DFT results

K4Pa3NpN8 [R-3m, #166] / r2SCAN shifted to the HSE06 gap / long-wavelength index of refraction: 2.34 / ε∞: 5.48 / optical constant n at 589 nm: 2.46 / long-wavelength birefringence: 0.423 / double refraction for 589 nm light: 0.498 / lowest photon energy with direct absorption coefficient α_dir ≥ 1 μm⁻¹: 2.80 eV
CaAu2(SO4)4 [C2/m, #12] / r2SCAN / dE_g/dP: 31.8 meV/GPa / calculated volume deformation potential of the band gap aV: -0.74 eV / calculated dE_g^dir/d ln V: -0.42 eV / hydrostatic bulk modulus: 23.3 GPa
alpha-CrPO4-type SrCo2Fe(PO4)3 / r2SCAN+U / electron DOS effective mass: 18 m_e / effective density of states at the conduction band edge at 300 K: 1.9e+21 per cm³ / splitting between the lowest CB and the next like-spin CB: 0.00 eV / effective mass of holes: 4.4 m_e / valence-band density-of-states effective mass: 4.0 m_e / effective density of states in the valence band at 300 K: 2e+20 per cm³
MgMnP2O7 [C2] / HSE06 / calculated Eg (direct): 5.71 eV